Calculations on PtPd2Al (P4/mmm) with PBEsol+DMFT yield a largest long-lived d-shell local moment in the paramagnetic state of 0.041 μ_B, a largest instantaneous d-shell moment m_inst of 0.735 μ_B and a quasiparticle mass enhancement factor m*/mb of 1.044.
Calculations on L21-AlNi2Ti (-0.8% biaxial strain in the (001) plane) with DFT (PBEsol) yield a mean atomic volume of 12.3 A^3/atom.
With mBEEF, we obtain for MgCo2Ge (P4/mmm) a formation energy per atom of -0.15 eV atom⁻¹.
Calculations on the Mn-Au-In compound MnAu3In (P2_1/m) with HSE06 hybrid DFT yield a net magnetic moment μ of 0.90 μB/atom.
Calculations on P2S2Se (R-3m) with r²SCAN+D3(BJ) yield a theoretical VBM–CBM gap of 0.38 eV.
With r2SCAN meta-GGA, we obtain for RhCu2Al3 (P-3m1) a lattice constant a of 4.184 angstrom, a lattice constant c of 5.158 angstrom, a D_calc of 6.604 g/cm3 and a mean nearest-neighbour (NN) spacing of 2.549 angstrom.
With r2SCAN meta-GGA, we obtain for the Sr-Ir-Co-Pt compound Sr8Ir4CoPt3 (R3m) a net magnetic moment μ of 0.14 μB/atom.
With r²SCAN+D3(BJ), we obtain for ZrSeTe (Cm) a configurational energy (P21/m ordering taken as zero) of -4.262 meV per atom.
With DFT (PBEsol), we obtain for Co5PtCu (I4mm) a net magnetic moment μ of 1.22 μB/atom.
With HSE06 hybrid DFT, we obtain for the Au-Sn compound Au3Sn (Fm-3m) a theoretical VBM–CBM gap of 0.00 eV.
With r2SCAN meta-GGA, we obtain for Co4Fe8SiGe3 (P-43m) a formation energy per atom of -0.15 eV atom⁻¹.
Calculations on Ba3C (Cmme) (on the lattice of Ba3O) with r2SCAN meta-GGA yield a DOS within ~0.2 eV of EF of 1.073 states/eV per atom.
Calculations on the Zr-Ti-Co-Cu compound Zr2TiCo3Cu6 (Fmmm) with DFT (PBEsol) yield a mean atomic volume of 12.7 A^3/atom.
Calculations on the Ba-Zn-Hg-In compound Ba6Zn2HgIn3 (Immm) with optB88-vdW (remark: doubtful: it includes the strain energy of another functional's geometry) yield a formation energy per atom of -0.46 eV atom⁻¹.
With MS2, we obtain for Pb3Cd2S3Se2 (R-3m) a theoretical lowest direct band-gap energy E_dir of 0.935 eV.
With HSE06 hybrid DFT, we obtain for Ge2BiSbTe6 (Cm) a theoretical VBM–CBM gap of 0.00 eV.
With HSE12s, we obtain for Y6WO12 (R-3) (-1% uniaxial strain along [0001]) a theoretical lowest direct band-gap energy E_dir of 4.861 eV.
With EAM (force field), we obtain for the Pt-Ni-Pd compound Pt10NiPd (P2/m) (remark: without LO-TO splitting) a highest optical phonon frequency at Γ of 202 cm-1.
With HSEsol, we obtain for MgHgSeTe (R3m) a theoretical VBM–CBM gap of 0.63 eV.
Calculations on La2Mo2Al2C (lanthanum molybdenum aluminum carbide) (C2/m) (on the lattice of La2Fe2Al2C) with r2SCAN meta-GGA yield a mean nearest-neighbour (NN) spacing of 2.349 angstrom and a mean first-shell distance ⟨R⟩ for the Mo site of 1.985 angstrom.
Calculations on rhombohedral S (R-3) (-2.25% biaxial strain in the (11-20) plane, other dimensions held) with rev-vdW-DF2 yield a median ħω of optical transitions of 4.548 eV, a strain-induced change in total energy of 3.077 meV per atom and an average of the two in-plane principal stresses (tension taken as positive) of -0.935 GPa.
With HSE06+BSE, we obtain for Ar (Fm-3m) (at 4.5 GPa) an Eb (lowest direct exciton) of 1.508 eV, a lowest dipole-allowed exciton energy of 9.405 eV and a refractive index at λ = 589 nm from the Bethe–Salpeter equation of 1.564. In experiments on Ar (solid, Fm-3m) at ambient pressure, the exciton binding energy is 2.08 eV (20 K, n = 1 exciton, including central cell correction, vacuum ultraviolet reflectance) and the refractive index is 1.291 (at 589 nm, 20 K).
Calculations on CaZr4N5 (calcium zirconium nitride) (I4/m) with PET-OMat-S (machine-learned potential) yield a Voigt–Reuss–Hill shear modulus of 142.7 GPa, an aggregate Young's modulus Y (VRH) of 348.2 GPa, an elastic constant C11 of 421.3 GPa, an elastic constant C12 of 107.6 GPa, an elastic constant C13 of 93.90 GPa and an elastic constant C33 of 432.9 GPa.
With r²SCAN50, we obtain for rhombohedral MoS2 (+3% shear strain between [1-100] and [0001]) a theoretical lowest direct band-gap energy E_dir of 4.538 eV.